Calculated properties

compound; case; theory; remark; C_Q(⁷¹Ga) [MHz]
amorphous GaZnO_x (Ga/Zn = 5/1); "Ga atom (bonded to 4 O; 3.33 Å from the defect) at an O vacancy holding two H (charge 0; as two H on metals; the missing O was bonded to 2 Ga and 1 Zn; nearest metals Ga at 1.7 Å, Ga at 1.9 Å, Zn at 2.0 Å, Ga at 3.0 Å and Ga at 3.2 Å)"; LAK on r2SCAN geometries; "such values missed their lab check; a learned potential made the glass"; 21.4